Computed values

rev-vdW-DF2 run on CeSnO4 in P4/mmm, tetragonal, -3% biaxial strain in the (001) plane finished: energy relative to the unstrained cell = 29.14 meV/atom, mean in-plane stress, positive in tension = -12.73 GPa
MACE-MPA-0 (machine-learned potential) run on Rb2ScO6Cl in Fm-3m, cubic (remark: without LO-TO splitting) finished: highest zone-center phonon frequency = 494 cm⁻¹